## Zr₅Rh (space group Cmcm)
r2SCAN results
formation energy from the elements: -0.3 eV per atom

## HfSbTe (space group Immm)
r²SCAN+rVV10 results
formation energy from the elements: -0.8 eV per atom

## V₂Cr₂C₃ (space group C2/m)
PBEsol+DMFT at 600 K with a fixed double counting, paramagnetic results
DMFT gap in the paramagnetic phase: 0.0 eV
m*/m_DFT from DMFT: 1.33
γ per formula unit (DMFT): 17.0 mJ/(mol K²)
DMFT local moment μ_loc (instantaneous): 1.977 Bohr magnetons
long-lived local magnetic moment (DMFT): 0.36 Bohr magnetons

## GaSiO₃ (space group P1)
HSE06 results
computed minimum direct band gap: 5.97 eV
computed SOC-corrected band gap: 5.19 eV

## Al₂SnGeS₆ (space group Fdd2)
r²SCAN+rVV10 results
formation energy from the elements: -0.8 eV per atom

## HfTa₂B₄ (space group Immm), (1 0 7) surface plane
r2SCAN results
surface energy: 3.7 J/m²

## TaMo₇ (space group Immm), (0 1 1) surface plane
r2SCAN results
surface energy: 3.3 J/m²

## Pb₇GeTe₈ (space group Fm-3m)
r²SCAN+rVV10 results
bulk modulus: 46 GPa

## Sr₂O(CN₂) (space group Ibam)
r2SCAN results
magnetic moment per atom: 0.0 μB per atom

## MgPdAu4 (space group C2/m), (001) surface
r2SCAN results
surface energy: 1.0 J/m²

## ordered ZnTe₀.₅S₀.₅ (space group I-42d), (0 0 1) surface plane
r2SCAN results
surface energy: 0.5 J/m²

## Li₂MgH₄ (space group Pbam)
r2SCAN results
mass of H₂ liberated in step 1 per unit mass of starting material: 4.78 %

## Sr₃La(CN₂)₂F₅ (space group Cm)
HSE06 results
computed minimum direct band gap: 5.63 eV
D_calc: 4.41 g/cm^3
energy above the convex hull of competing phases: 17 meV atom⁻¹

## PtGeSe (space group Pca21)
r2SCAN results
magnetic moment per atom: 0.0 μB per atom

## Ti₃TaN (space group Pm-3m)
r2SCAN results
shear modulus G: 96 GPa
elastic modulus: 247 GPa

## Ba4Hf3O10 (space group I4/mmm)
r2SCAN results
shear modulus G: 82 GPa
elastic modulus: 206 GPa

## Ba₂H₃Br (space group P-3m1), (10-11) surface plane
r2SCAN results
remark: may be polar
surface energy: 0.6 J/m²

## Ba4AsS2 (space group Cmcm), (023) surface
r2SCAN results
electron work function: 2.1 eV

## Co₃GeSe₅ (space group P2/m)
r2SCAN results
D_calc: 7.13 g/cm^3
energy above the convex hull of competing phases: 26 meV atom⁻¹
cohesive energy: 3.72 eV per atom
N(EF): 0.26 per eV per atom

## ThSi2 (space group P6/mmm)
r2SCAN results
magnetic moment per atom: 0.0 μB per atom

## Na₃Mg₂SbS₆ (space group C2/m)
r²SCAN+rVV10 results
D_calc: 3.01 g/cm^3
energy above the convex hull of competing phases: -18 meV atom⁻¹
cohesive energy: 3.57 eV per atom

## Ca₂FePdO₆ (space group P2₁/c)
r2SCAN results
maximum atomic magnetic moment μ_max: 2.91 Bohr magnetons
volume magnetization μ0M: 0.00 T
energy change from FM to the most stable non-FM ordering: -13 meV per magnetic atom

## V₃Co₃Ga₂ (space group Pn-3m)
PBEsol results
formation energy from the elements: -0.3 eV per atom

## V3Zn2N (space group P4132), double counting: fixed, bands: pbesol, kelvin: 600
PBEsol+DMFT at 600 K with a fixed double counting results
magnetic-ion contribution to the states at the poorer edge of the DMFT gap (0 if there is no gap or a wide band sets it): 0.00 %

## ZnGa₂GeAs₄ (space group I-42m)
AFQMC on cohesion (against r²SCAN) results
ΔE_coh (AFQMC − DFT): 0.05 eV per atom

## TiMn₂Ga₅ (space group I4/mmm), (1 1 4) surface plane
r2SCAN results
surface energy: 1.1 J/m²

## ZnIn₂SnP₄ (space group I-42m)
r²SCAN+rVV10 results
shear modulus G: 38 GPa
elastic modulus: 97 GPa

## Sr₄IrO₆ (space group R-3c)
r2SCAN results
remark: the magnetic order is undecided
maximum atomic magnetic moment μ_max: 0.47 Bohr magnetons
volume magnetization μ0M: 0.07 T
energy change from FM to the most stable non-FM ordering: 0.0 meV per magnetic atom

## wurtzite boron monophosphide
diffusion Monte Carlo on cohesion (with LDA's fixed nodes, against r²SCAN) results
diffusion Monte Carlo correction to the cohesive energy: -0.10 eV per atom

## Pd8In (space group I4/mmm), (301) surface
r2SCAN results
electron work function: 5.0 eV

## Er₃GaS₆ (space group Cmc2₁), light: 450, lifetime: 1, gap: G0W0, bands: semilocal
a photovoltaic cell's simulation (drift-diffusion, with G0W0's gap and AMSET on r²SCAN's bands) results
ηPV (450 nm laser illumination): 0.00 %

## ZrMoN₂ (space group P4/mmm)
r2SCAN results
magnetic moment per atom: 0.0 μB per atom